[r2SCAN] monoclinic HfO2 (#14), H_i-N_i pair, net spin 1 μB at charge +1 and 0 μB at charge 0, in a metastable form at charge +1 (remark: one charge is never the lowest (negative U); such barriers missed their lab check, and real ones can be far lower): electron capture barrier Eb (classical, CCD, initial charge state q = +1) = 1.03 eV